{"formula": "V₂MoTe₆", "sg": "No. 12", "xc": "r2SCAN+rVV10", "density of states at the Fermi level with spin-orbit coupling [per eV per atom]": 0.35}
{"formula": "Y₃TiPt₁₂", "sg": "No. 123", "xc": "r2SCAN meta-GGA", "density of states at the Fermi level with spin-orbit coupling [per eV per atom]": 0.61, "E_coh with spin-orbit coupling [eV per atom]": 5.90}
{"formula": "MgIrSb", "sg": "Pnma", "xc": "r2SCAN meta-GGA", "density of states at the Fermi level with spin-orbit coupling [per eV per atom]": 0.39}
{"formula": "Pt4CuGa", "sg": "C2/m", "xc": "r2SCAN meta-GGA", "density of states at the Fermi level with spin-orbit coupling [per eV per atom]": 0.48}
{"formula": "BiSb₂Te₃", "sg": "No. 164", "xc": "r2SCAN+rVV10", "density of states at the Fermi level with spin-orbit coupling [per eV per atom]": 0.04}
{"formula": "KTlBi", "sg": "No. 12", "xc": "r2SCAN+rVV10", "density of states at the Fermi level with spin-orbit coupling [per eV per atom]": 0.36}
{"formula": "TaNb₆Ni₆", "sg": "No. 166", "xc": "r2SCAN meta-GGA", "density of states at the Fermi level with spin-orbit coupling [per eV per atom]": 0.90, "E_coh with spin-orbit coupling [eV per atom]": 5.84}
{"formula": "Mo₂Pd₅Pt₅", "sg": "No. 12", "xc": "r2SCAN meta-GGA", "density of states at the Fermi level with spin-orbit coupling [per eV per atom]": 0.71}
{"formula": "Au₆Al₂Ge", "sg": "No. 12", "xc": "r2SCAN meta-GGA", "density of states at the Fermi level with spin-orbit coupling [per eV per atom]": 0.28}
{"formula": "Y₇Sn₃C₂", "sg": "No. 139", "xc": "r2SCAN meta-GGA", "density of states at the Fermi level with spin-orbit coupling [per eV per atom]": 0.37}
{"formula": "CaIr₂GeSi", "sg": "No. 107", "xc": "r2SCAN meta-GGA", "density of states at the Fermi level with spin-orbit coupling [per eV per atom]": 0.25}
{"formula": "Ba₂PdPtZn₆", "sg": "No. 225", "xc": "r2SCAN meta-GGA", "density of states at the Fermi level with spin-orbit coupling [per eV per atom]": 0.39}